crystal & symmetry & method & volume [Å^3/atom] \\
\hline
BaMgS2 & Pnma & PET-OMAD-S (machine-learned potential) & 25 \\
K3O4F & I4/mmm & DFT (PBEsol) & 17 \\